Simulation summary

According to r2SCAN meta-GGA, CaBPO5 in P3121 has an electron mass m* in the basal (ab) plane of 0.57 mₑ and an electron effective mass me* along the c direction of 0.49 mₑ.
At the r2SCAN meta-GGA level, EuO2Rb in R-3m shows an electron mass m* in the basal (ab) plane of 6.8 mₑ and an electron effective mass me* along the c direction of 22 mₑ.
At the r2SCAN+U level, FeO6RuTi in P-31c shows an electron mass m* in the basal (ab) plane of 2.6 mₑ and an electron effective mass me* along the c direction of 2.1 mₑ.
According to r2SCAN+U, K2MnU3O12 in R-3m has an electron mass m* in the basal (ab) plane of 10 mₑ and an electron effective mass me* along the c direction of 3.2 mₑ.
At the r2SCAN+rVV10 level, C28H28CdCl2N8 in P-1 shows a conduction-band effective mass at 2° to the b direction of 1.9 mₑ, an effective electron mass at 13° to the a* axis of 4.5 mₑ and an effective electron mass at 5° to the ab-plane normal of 13 mₑ.
According to r2SCAN+rVV10, HgIPo in C2/m has an electron effective mass along b of 0.085 mₑ, an effective electron mass at 29° to the ab-plane normal of 0.14 mₑ and an effective electron mass m*e (∥ [10−1]) of 0.34 mₑ.
According to r2SCAN meta-GGA, SrHfGeO5 in C2/c has an electron effective mass along b of 0.41 mₑ, an effective electron mass at 18° to the a* axis of 0.44 mₑ and an effective mass mn* for electrons 18° away from the c axis of 0.55 mₑ.
According to r2SCAN meta-GGA, La4FeOS6 in Cm has a conduction-band effective mass at 16° from [10−1] of 5.2 mₑ, an electron effective mass along b of 7.7 mₑ and a conduction-band effective mass at 28° from [101] of 42 mₑ.